DFT results

Crystal & Symmetry & System & Functional & Remark & Result \\
\hline
MoSi$_2$ (moly disilicide) & I4/mmm & self-supporting film (orientation (001), thickness 0.78 nm), slab of 6 atomic layers cleaved to leave Si 1.29 Å above the underlying Mo plane on each face, upper face carrying an ordered array of 9.7 Cl adatoms per nm² & RPBE on rescaled r2SCAN geometries & this method missed its lab check on elements' work functions & electron work function W, mean of the top and bottom sides 4.75 eV \\
initially unpassivated copper (110) surface with hydrogen adsorbed to an areal density of 11.2 atoms/nm² & - & simulation cell with a 0.72 nm² cross-section parallel to the surface & r2SCAN+rVV10 & this method missed its lab check on level shifts & work function 5.25 eV; change in work function from the unmodified surface 0.71 eV \\
TaP (tantalum monophosphide) & I4$_1$md & self-supporting film (orientation (100), thickness 0.5 nm), 3 monolayers & PBEsol on rescaled r2SCAN geometries & this method missed its lab check on elements' work functions & work function 4.73 eV \\
one Sb atom on a free-standing pristine NbS$_2$ monolayer with the trigonal prismatic 1H structure & - & adsorption configuration, supercell of 48 atoms excluding the adatom & rev-vdW-DF2 & - & adatom-side work function 5.44 eV \\
initially unpassivated aluminum (111) surface with oxygen adsorbed to an areal density of 21.8 atoms/nm² & - & simulation cell with a 0.83 nm² cross-section parallel to the surface & r2SCAN+rVV10 & a rebuilt layer, which a real surface needn't reach; this method missed its lab check on level shifts & work function 4.56 eV; change in work function from the unmodified surface 0.38 eV \\
initially unpassivated rhodium (100) surface with oxygen adsorbed to an areal density of 13.9 atoms/nm² & - & simulation cell with a 1.15 nm² cross-section parallel to the surface & r2SCAN+rVV10 & a rebuilt layer, which a real surface needn't reach; its electronic state is in doubt; this method missed its lab check on level shifts & work function 6.71 eV; change in work function from the unmodified surface 1.51 eV \\
MoP (molybdenum monophosphide) & P-6m2 & isolated [2-1-10] nanowire with a diameter of 0.95 nm, made, 16-atom Mo$_8$P$_8$ repeat unit & PBEsol on rescaled r2SCAN geometries & this method missed its lab check on elements' work functions & work function 4.49 eV \\
F adatom layer on the Si-terminated (111) face of C54-type TiSi$_2$ & - & 1.36 nm² of surface per periodic cell & rev-vdW-DF2 & - & φ (coverage 0.7 nm⁻²) 4.95 eV; average QTAIM (Bader) charge per adsorbate at 0.7 nm⁻² -0.87 e \\
acac/Ru(10-15) & - & 1.35 nm² cell, acac: acetylacetonate & rev-vdW-DF2 & lies above a mixture of thinner and denser layers in rev-vdW-DF2 & φ (coverage 3.7 nm⁻²) 3.02 eV; average QTAIM (Bader) charge per adsorbate at 3.7 nm⁻² -0.69 e \\
W(110)-(2×1)-O (0.5 ML, threefold hollow sites) & - & full inhibitor layer of (dimethylamino)trimethylsilane (bound by SiMe3(NMe2) → SiC3H9* + C2H6N*), 1.70 nm² supercell, coverage of 1.2 molecules/nm² & r2SCAN+rVV10 & sensitive to the site & work function 3.63 eV \\
single Sn atom on free-standing monolayer 1H-TaS$_2$ with a single Ta vacancy & - & adsorption configuration, supercell of 47 atoms excluding the adatom & rev-vdW-DF2 & - & adatom-side work function 5.72 eV \\
acac/Mo(321) & - & 1.11 nm² cell, acac: acetylacetonate & rev-vdW-DF2 & - & φ (coverage 0.9 nm⁻²) 4.20 eV; average QTAIM (Bader) charge per adsorbate at 0.9 nm⁻² -1.70 e; φ (coverage 1.8 nm⁻²) 3.98 eV; average QTAIM (Bader) charge per adsorbate at 1.8 nm⁻² -1.31 e; φ (coverage 2.7 nm⁻²) 3.28 eV; average QTAIM (Bader) charge per adsorbate at 2.7 nm⁻² -1.31 e \\
CH$_3$ overlayer on TiN(100) with both N and Ti exposed & - & 1.07 nm² of surface per periodic cell & rev-vdW-DF2 & the surface itself rearranges; a forced packing, past saturation & φ (coverage 11.2 nm⁻²) 5.09 eV; average QTAIM (Bader) charge per adsorbate at 11.2 nm⁻² -0.40 e; φ (coverage 12.1 nm⁻²) 4.17 eV; average QTAIM (Bader) charge per adsorbate at 12.1 nm⁻² -0.17 e \\
RuAl (ruthenium monoaluminide) & Pm-3m & self-supporting film (orientation (110), thickness 1.05 nm), 5 atomic planes, ordered array of 7.9 O adatoms per nm² on the upper surface & RPBE on rescaled r2SCAN geometries & this method missed its lab check on elements' work functions & electron work function W, mean of the top and bottom sides 5.08 eV \\
CoSi$_2$ (cobalt disilicide) & Fm-3m & self-supporting film (orientation (110), thickness 0.75 nm), 4 atomic planes, ordered array of 5 O adatoms per nm² on the upper surface & r2SCAN meta-GGA & this method missed its lab check on elements' work functions & electron work function W, mean of the top and bottom sides 5.24 eV \\
pseudomorphic Pd overlayer on Nb(110) & - & 2 monolayers & r2SCAN+rVV10 & - & work function Φ 5.35 eV; shortest distance between the first layer and substrate Nb atoms 2.66 Å; Bader charge per atom in the first layer -0.39 e; magnitude of the Hirshfeld spin moment per top-layer atom 0.00 μ_B; d-band center (ε$_d$) of the topmost layer relative to E$_F$ -1.43 eV \\
Ir (iridium) & Fm-3m & isolated [111] nanowire with a diameter of 0.57 nm, made, 12-atom repeat unit & r2SCAN meta-GGA & this method missed its lab check on elements' work functions; magnetic here, unlike the bulk, perhaps spuriously & work function 5.00 eV \\
SiH overlayer on CoSi(100) with both Co and Si exposed & - & 1.17 nm² of surface per periodic cell & rev-vdW-DF2 & at best metastable in rev-vdW-DF2 & φ (coverage 11.1 nm⁻²) 4.53 eV; average QTAIM (Bader) charge per adsorbate at 11.1 nm⁻² 0.15 e \\
pseudomorphic Nb on the bare W-face of WC(0001) & - & 3 monolayers & r2SCAN+rVV10 & - & work function Φ 4.79 eV; shortest distance between the first layer and substrate W atoms 2.80 Å; Bader charge per atom in the first layer 0.20 e; magnitude of the Hirshfeld spin moment per top-layer atom 0.00 μ_B; d-band center (ε$_d$) of the topmost layer relative to E$_F$ 0.91 eV \\
pseudomorphic iron on TiN(111) with a complete oxygen monolayer in the next nitrogen sites & - & 2 monolayers & r2SCAN+rVV10 & an idealized termination & work function Φ 3.77 eV; shortest distance between the first layer and substrate O atoms 1.94 Å; Bader charge per atom in the first layer 0.34 e; magnitude of the Hirshfeld spin moment per top-layer atom 3.11 μ_B; d-band center (ε$_d$) of the topmost layer relative to E$_F$ -1.11 eV \\
CoAl (cobalt monoaluminide) & Pm-3m & self-supporting film (orientation (110), thickness 1.2 nm), 6 atomic planes, ordered array of 8.9 Cl adatoms per nm² on the upper surface & r2SCAN on rescaled PBEsol geometries & this method missed its lab check on elements' work functions & electron work function W, mean of the top and bottom sides 4.99 eV \\
atomic fluorine adsorbed as a layer on Al/Ir-terminated IrAl(110) & - & 1.02 nm² of surface per periodic cell & rev-vdW-DF2 & the surface itself rearranges & φ (coverage 3.9 nm⁻²) 5.87 eV; average QTAIM (Bader) charge per adsorbate at 3.9 nm⁻² -0.88 e; φ (coverage 5.9 nm⁻²) 6.00 eV; average QTAIM (Bader) charge per adsorbate at 5.9 nm⁻² -0.86 e; φ (coverage 7.8 nm⁻²) 6.17 eV; average QTAIM (Bader) charge per adsorbate at 7.8 nm⁻² -0.85 e \\
NiSi (nickel monosilicide) & Pnma & self-supporting film (orientation (010), thickness 1.34 nm), 8 monolayers & r2SCAN meta-GGA & this method missed its lab check on elements' work functions & work function 4.84 eV \\
layer of N adatoms on the Al-terminated (110) surface of Al$_3$Ta & - & 1.4 nm² of surface per periodic cell & rev-vdW-DF2 & the surface itself rearranges; at best metastable in rev-vdW-DF2; may be far too high, as forms that rebuild the surface were set aside & φ (coverage 11.5 nm⁻²) 3.93 eV; φ (coverage 12.2 nm⁻²) 4.74 eV \\